Calculated properties

| Formula | Symmetry | Functional | Branch-point energy EBP above the valence-band edge [eV] |
|---|---|---|---|
| ZnIn₂SnP₄ | No. 121 | an estimate of the branch point (r²SCAN) | 0.39 |
| Tl₃Cd₈In₂Te₅F₁₁ | No. 115 | an estimate of the branch point (r²SCAN+rVV10) | 0.05 |
| Tl2BeIn4F8 | P-4n2 | an estimate of the branch point (r²SCAN+rVV10) | 0.03 |
| Hg₅Al₂Te₈ | No. 119 | an estimate of the branch point (r²SCAN+rVV10) | 0.50 |
| BiMg₉In₁₅Sn₇N₃₂ | No. 8 | an estimate of the branch point (r²SCAN) | 1.59 |
| PbHg₃CdZn₄Sn₃O₁₆ | No. 3 | an estimate of the branch point (r²SCAN) | 1.83 |